DFT results

compound & system & method & remark & energy difference from the wurtzite phase, E − E_wurtzite [meV per formula unit] \\
\hline
rs-GaN with 8.33 cation% Mg and 8.33 cation% Si & fully relaxed, single Ga40Mg4Si4N48 SQS & GGA-PBEsol & the same calculation in r2SCAN+rVV10 missed its lab check & 717.4 \\